According to PBEsol, In4Sb3As [P-43m] has a length of lattice vector a of 6.417 Å, a ρ_calc of 5.652 g cm⁻³, a ⟨dNN⟩ of 2.731 Å and an average distance between In and its 4 nearest neighbours of 2.780 Å.
According to PBEsol, a neutral vacant Bi site in La2BiO2 [I4/mmm, No. 139] (25-atom simulation cell, with respect to the elemental phases) has a ΔEf of 1.4 eV.
According to PBEsol, C substituting for O in Hf6O [P-31c, No. 163] (1-in-6 replacement) has a substitution energy E_sub of 3.9 eV.
Experiment gives SiO2 (phase not stated) an electron affinity of 0.9 eV. According to PBE0@PBE, the (110) surface of SiO2 [I-4] (6.3 Å film) has a conduction band minimum below the vacuum level of 3.9 eV.
At the PBE level, a sheet of W2MoReSe4S4 shows a calculated E_gap of 0.0 eV.
According to PET-OMAD-S (machine-learned potential), ZrNbCN [P3m1, No. 156] (remark: without LO-TO splitting) has a top zone-centre optical mode of 702 1/cm.
According to LDA, Al3PAs2 [I-4m2, No. 119] has a length of lattice vector a of 3.946 Å, a lattice constant c of 16.70 Å, a ρ_calc of 3.343 g cm⁻³, a ⟨dNN⟩ of 2.406 Å and a shortest interatomic contact of 2.378 Å.
At the PBE+D3(BJ) level, HfZrBr2Cl6 [P1, No. 1] shows a heat of formation of -1.9 eV per atom.
At the MACE-MPA-0+D3(BJ) (machine-learned potential) level, Zn substituting for Ga in beta-gallium selenide [P63/mmc, No. 194] (doped at 1 in 16, biaxially strained by -0.8% in the (0001) plane) shows a substitution energy E_sub of 0.6 eV.
At the PBE+D3(BJ) level, a free-standing 2D crystal of WMoTe4 [Pmn21, No. 31] (2 layers thick) shows a ⟨dNN⟩ of 2.740 Å, a thickness d from the bottommost to the topmost atom of 10.98 Å and an average spacing between neighboring layers of 6.825 Å.
According to PBE+D3(BJ), the InGa2Al2As5(010) surface [Cm, No. 8] (t_film = 4.1 Å) (remark: doubtful: it includes the strain energy of another functional's geometry) has a surface formation energy of 0.7 J/m^2.
According to PET-OMat-S (machine-learned potential), the AuIn4(110) surface [Ccce, No. 68] (t_film = 11.1 Å) has a surface formation energy of 0.4 J/m^2.